Calculated properties

## HfO₂ on Al₂O₃ (both amorphous), O atom (bonded to 3 Al at 1.75 to 1.99 Å; 1.8 Å into the amorphous Al2O3 from the interface) in a stack
r2SCAN ΔSCF on HSE06 geometries results
remark: atoms' shifts narrowly missed their lab check; one small model of the interface
ΔBE(O 1s) vs. the amorphous Al₂O₃ interior mean: 0.16 eV

## HfO₂ on In₃GaZn₂O₈ (both amorphous), O atom (bonded to 1 H at 0.98 Å, 1 Zn at 1.99 Å and 1 Hf at 2.12 Å; bonded to the added H; 0.1 Å into the amorphous HfO2 from the interface) at an O vacancy with added 2 H (charge +4; at the interface) in a stack
HSE06 ΔSCF results
remark: atoms' shifts narrowly missed their lab check; one small model of the interface; includes a wider rearrangement of the stack; the passivant doesn't stay bonded at the defect
O 1s XPS peak shift toward higher binding energy from the average position inside the amorphous HfO₂ before the defect is introduced: 2.34 eV